formula  space group  functional  enthalpy of formation [eV atom⁻¹]
Ga4CdP4S  Cm  HSE06+D3  -0.52
ScGeSe3  R-3  r²SCAN+rVV10  -1.11
WNa4O5  P-1  r2SCAN  -2.17
Cu3AsTe4  Pmn21  r2SCAN  -0.05
AgCu2AsS4  I-42m  HSE06  -0.26
NbTa2Ti2C5  R3m  r2SCAN  -0.81
Sn3Bi2Te6  R-3m  r2SCAN  -0.27
In2TeS  P-6m2  r²SCAN+rVV10  -0.52
Cu2GeTe2Se  Imm2  r2SCAN  -0.16
Ga3LaCaOS6  Cmm2  r2SCAN  -1.67
Mg2TeSe  I-42d  HSE06+D3  -1.18
GeI3Br4  Amm2  r²SCAN+rVV10  -0.38
Sn9Au7Sr4  P-4m2  r2SCAN  -0.54
FeLaTeO6  P312  r²SCAN+U  -2.20
Cd2AsBr  I-42d  r²SCAN+rVV10  -0.45
half-Heusler NiMgSb  F-43m  r2SCAN  -0.44